DFT results

- Ba2TeCl2 (space group P-3m1): derived from diffusion Monte Carlo on cohesion (with LDA's fixed nodes) and from the RPA on formation and cohesion (on r2SCAN's orbitals) RPA underestimation of the cohesive energy 0.25 eV/atom
- intermetallic PdGa2 (space group Fm-3m), (210) slab: DFT-r2SCAN (remark: perhaps lowered by a distortion) surface energy per unit area 1.0 J m-2
- Hg2PI (space group Pmma): HSE06+D3 calculated E_gap 1.7 eV
- lithium manganese oxide Li8MnO6 (space group R-3), transition: Néel: HSE06 fit to orders Weiss temperature θ from exchange constants fitted to HSE06 spin-configuration energies 0.0 K
- wolframite-type magnesium tungsten oxide (space group P2/c), gap: HSE06, wavelength: 589, thickness: 500: r2SCAN+U with independent particles and HSE06's gap, where absorption reaches 1 per μm (remark: by direct transitions alone, 0.07 eV above the indirect gap) photon energy at α = 1 × 10⁴ cm⁻¹ 4.93 eV
- YSi2 (space group P6/mmm): DFT-r2SCAN calculated E_gap 0.0 eV; vs expt.: YSi2 (phase not stated): band gap = 0 eV (metallic, no gap)
- strontium chromium fluoride Sr5Cr3F19 (space group P1): DFT-r2SCAN calculated density 4.29 g cm⁻³, energy relative to competing phases 4 meV atom⁻¹, crystal binding energy relative to isolated atoms 5.08 eV/atom
- Sc3Ni3Ga (space group Cmcm), (112) surface, no spin: DFT-r2SCAN vacuum work function 3.7 eV
- α-selenium(IV) oxide: diffusion Monte Carlo on cohesion (with LDA's fixed nodes, against r2SCAN+rVV10) DMC correction to the cohesive energy -0.25 eV/atom
- barium cobalt nickel silicide Ba2CoNi4Si4 (space group C2/m): DFT-r2SCAN enthalpy of formation -0.5 eV/atom
- barium manganese fluoride BaMnF6 (space group R-3m), (11-20) slab: r2SCAN+U ionization energy 9.1 eV
- samarium tungsten nitride Sm2WN4 (space group Fddd), (111) slab: DFT-r2SCAN (remark: 4f levels left out) ionization energy 2.9 eV
- intermetallic ScAu8 (space group I4/mmm), (301) slab: DFT-r2SCAN vacuum work function 4.8 eV
- calcium nickel oxide Ca2Ni3O8 (space group C2/m): G0W0 from r2SCAN calculated difference between the direct and fundamental G0W0 band gaps without excitonic effects 0.08 eV
- strontium titanium oxide Sr3Ti2O6 (space group I4/mmm), bands: pbesol: PBEsol+Gutzwiller ratio of the Gutzwiller effective mass to the band mass 1.05, Gutzwiller linear specific-heat coefficient γ per f.u. 6.0 mJ/(mol K²), Gutzwiller rms local moment √⟨m_z²⟩ at the most magnetic site 1.26 μ_B
- SrPo (space group Fm-3m): DFT-r2SCAN calculated E_gap 2.0 eV
- intermetallic Ti2Mn4Al3 (space group I4/mmm): DFT-r2SCAN elastic shear modulus 53 GPa, Young's modulus of elasticity 131 GPa
- YAgHg2F8 (space group I422): DFT-r2SCAN magnetization M 0.0 Bohr magnetons per atom
- L21 AlFeCo2, (331) slab: DFT-r2SCAN vacuum work function 4.5 eV
- intermetallic Mn6Fe7 (space group R-3m), (01-12) slab: DFT-r2SCAN vacuum work function 4.2 eV
- ScAsO3 (space group R3c): DFT-r2SCAN enthalpy of formation -2.3 eV/atom
- MnCoAl2 (space group I4/mmm): DFT-r2SCAN calculated density 5.56 g cm⁻³, energy relative to competing phases 80 meV atom⁻¹, crystal binding energy relative to isolated atoms 4.14 eV/atom, electronic density of states at the Fermi level N(EF) 0.40 per eV per atom
- niobium aluminum carbide Nb3AlC2 (space group P63/mmc): DFT-r2SCAN calculated density 6.79 g cm⁻³, energy relative to competing phases 0 meV atom⁻¹, crystal binding energy relative to isolated atoms 6.99 eV/atom, electronic density of states at the Fermi level N(EF) 0.24 per eV per atom
- strontium aluminum silicide Sr2Al3Si (space group Pmm2), (012) slab: DFT-r2SCAN surface energy per unit area 0.9 J m-2